{"compound": "AgHgSI", "space_group": "Pmma", "method": "r2SCAN+D4", "minimum splitting between the top two valence bands near the VBM [eV]": 0.00, "hole effective mass in the lightest direction [m_0]": 0.83, "mh* along the heaviest direction [m_0]": 5.58, "separation ΔE between the top valence band and the next lower band at the hole band edge [eV]": 0.29}
{"compound": "ZnIBr", "space_group": "Pmmn", "method": "r2SCAN+D4", "minimum splitting between the top two valence bands near the VBM [eV]": 0.00, "hole effective mass in the lightest direction [m_0]": 0.36, "separation ΔE between the top valence band and the next lower band at the hole band edge [eV]": 0.13, "electron effective mass averaged in the layer plane [m_0]": 0.28}
{"compound": "Cu₂WSe₄", "space_group": "I4̄2m", "method": "r2SCAN+D4", "minimum splitting between the top two valence bands near the VBM [eV]": 0.00, "hole effective mass in the lightest direction [m_0]": 0.77, "mh* along the heaviest direction [m_0]": 3.89, "separation ΔE between the top valence band and the next lower band at the hole band edge [eV]": 0.01, "hole mass anisotropy ratio m*_max/m*_min in the layer plane": 1.0, "smallest effective mass of holes parallel to the layers [m_0]": 0.77}
{"compound": "Cu₄SI₂", "space_group": "P3̄m1", "method": "r2SCAN+D4", "minimum splitting between the top two valence bands near the VBM [eV]": 0.00, "hole effective mass in the lightest direction [m_0]": 0.69, "mh* along the heaviest direction [m_0]": 8.89, "separation ΔE between the top valence band and the next lower band at the hole band edge [eV]": 0.00, "electron effective mass averaged in the layer plane [m_0]": 0.11}